* cubic SrF2 (space group Fm-3m): r²SCAN calculated band gap 7.56 eV
* zinc-blende GaP (space group F-43m), (110) surface, 15.4 Å film: HSE06@PBE calculated band gap 1.74 eV [observed: bulk GaP (zincblende, F-43m): band gap 2.25 eV (300 K)]
* Al2GaN5Sc2 (space group Imm2): DFT-LDA calculated band gap 2.48 eV
* GeN4Si2 (space group P21/m): PBE0@PBE calculated band gap 5.73 eV
* AlIn3N8Sc4 (space group Cm): WC calculated band gap 1.00 eV
* BiSbSnTe4 (space group R3m), two-dimensional crystal, 2L: HSE calculated band gap 0.69 eV
* AlBN2(010) surface (space group Pmc21), 10.0 Å thin film: TPSS calculated band gap 2.16 eV
* Al3AsGa2P4(010) surface (space group Cm), 5.8 Å thin film: HSE06@PBE calculated band gap 1.06 eV
* LiNiSSe(11-20) surface (space group P3m1), 6.9 Å thin film: GGA-PBE calculated band gap 0.00 eV
* AlAs2GaIn2P2 (space group Pmm2): HSE06@PBE calculated band gap 1.16 eV
* Al2AsSb (space group Cm): GGA-PBE calculated band gap 0.46 eV
* IrNi2Au (space group Pmmm), (110) surface, 6.5 Å film: GGA-PBE calculated band gap 0.00 eV
* Ge3Ir4Pd4Si5 (space group Pm): r²SCAN calculated band gap 0.00 eV
* Ag2Pd, film with its surfaces parallel to the (001) planes, t_film ≈ 9 Å, surface ∥ parent {110}_cubic, outermost Ag → Au: GGA-PBE calculated band gap 0.00 eV
* Hf2O8SnZr (space group I-42m): HSE06@PBE calculated band gap 5.28 eV
* Ga6TiW(010) surface (space group C2/m), 3.8 Å thin film: GGA-PBE calculated band gap 0.00 eV
* MgZnBr4 (space group P2/m): HSE06+D3(BJ) calculated band gap 4.62 eV
* TiO2 (space group P3221): GGA-PBEsol calculated band gap 3.43 eV [observed: TiO2 (anatase, I41/amd): band gap 3.23 eV]
* AlBiInSb(11-20) surface (space group R3m), 9.2 Å thin film: PBE+D3(BJ) calculated band gap 0.67 eV
* AlGaInP3 (space group P3m1): GGA-PBE calculated band gap 1.01 eV
* HfO4Ti(001) surface (space group P2/c), 10.1 Å thin film: GGA-PBEsol calculated band gap 2.24 eV [observed: HfO4Ti (orthorhombic, Pbcn): optical gap 3.42 eV (nanostructure, nanocrystalline sputtered film, allowed indirect transition, optical transmission)]
* NY(001) surface (space group Fm-3m), 12.1 Å thin film: DFT-LDA (remark: doubtful: the gap is so narrow that the bands may be crossed or inverted) calculated band gap 0.06 eV [observed: bulk NY (Fm-3m): band gap 1.5 eV]
* cubic AsGa(110) surface, 8.0 Å thin film: PBEsol+D3(BJ) calculated band gap 0.92 eV [observed: bulk AsGa (sphalerite, F-43m): band gap 1.43 eV (at Γ)]
* α-CaH2: r2SCAN+D4 calculated band gap 3.52 eV